First-principles data

Within HSE06-D3(BJ), the band of the N-H stretch of NH2 bonded to Hf and Si (the lower in wavenumber of 2 such; one mode per cell) at the reacting site after the step N-H* + HfCl4 → N-HfCl3* + HCl on α-cristobalite SiO2(101) surface with 4.9 NH2/nm² (cell covering 1.6 square nanometres) (remark: one of several forms of this termination; the product may have lower forms) is found to have a mean length of the bonds involved in the stretch of 1.021 Å.
Within r2SCAN+rVV10, the band of the O-H stretch of hydrogen-bonded OH bonded to Si (one mode per cell) at the reacting site after the step O-H* + Hf(NEtMe)4 → O-Hf(NEtMe)3* + HNEtMe on fully passivated Si(100)-2×1 with one OH on each dimer atom along one side of the row and one H on each along the other (cell covering 1.2 square nanometres) (remark: the product may have lower forms) is found to have a mean length of the bonds involved in the stretch of 0.996 Å, a Cartesian force constant of the bonded pair projected onto the bond axis of 33.7 eV/Å² and a hydrogen-bonded H···N separation of 1.82 Å.